When Mg$_{2}$CaAs$_{2}$ (No. 164) is calculated with r²SCAN, the gravimetric heat capacity at constant volume (298 K) is 0.484 J/(g K).
When Cs2Au2TiTe4 (C222) is calculated with r²SCAN+rVV10, the gravimetric heat capacity at constant volume (298 K) is 0.179 J/(g K).
When β-LaSc$_{3}$B$_{4}$O$_{12}$ is calculated with r²SCAN, the gravimetric heat capacity at constant volume (298 K) is 0.625 J/(g K).
When Al$_{4}$BaO$_{7}$ (No. 15) is calculated with r²SCAN, the gravimetric heat capacity at constant volume (298 K) is 0.565 J/(g K).